Computed values

## SiC (No. 216), substitutional Ga on the Si site at the (111) intrinsic stacking fault, q = -1
r²SCAN (VASP) results
Bader charge of Ga (on the site nearest the fault plane): 1.3 e
shortest Ga-C distance (on the site nearest the fault plane): 2.000 Å
displacement of Ga off its site (on the site nearest the fault plane): 0.01 Å
Bader charge of Ga (far from the fault): 1.3 e
shortest Ga-C distance (far from the fault): 1.995 Å
displacement of Ga off its site (far from the fault): 0.00 Å